Calculated properties

We ran DFT (LDA) on the (010) facet of AlAu2Pd3 in Cmmm, orthorhombic (18.6 Å thin film) and found that its WF is 5.13 eV.
When the (11-20) facet of O3Ru in P6322, hexagonal (11.8 Å thin film) is calculated with DFT-PBEsol, the WF is 6.60 eV.
When a (11-20) slab of C2Ta2V (approximately 9 Å thick, indexed in the ordered unit cell, with Nb on the outermost Ta sites) is calculated with hybrid DFT (HSE06) (remark: doubtful: the cells may be in different spin or electronic states, so their differences needn't come from the stated change), the WF is 3.47 eV.
When the (001) surface of Ti5NbRu6 in Immm (6.5 Å film) is calculated with DFT (r2SCAN), the WF is 4.60 eV.
We ran DFT-PBEsol on the (110) surface of La2RhPdGe4 in Amm2 (4.6 Å film) and found that its WF is 3.73 eV.
We ran hybrid DFT (HSE06) on the (100) facet of ordered InSe0.5S0.5 in P2/m, monoclinic (13.9 Å thin film) (remark: doubtful) and found that its WF is 5.58 eV.
We ran hybrid DFT (HSE06) on a (11-20) slab of CuIrS2 (approximately 14 Å thick, indexed in the ordered unit cell, with Ti on the outermost Ir sites) (remark: doubtful: this k-mesh is coarse for a metal) and found that its WF is 4.32 eV.
When the (11-20) facet of CaCoGa4Ni2 in R-3m, rhombohedral (10.0 Å thin film) is calculated with r2SCAN+rVV10, the WF is 4.32 eV.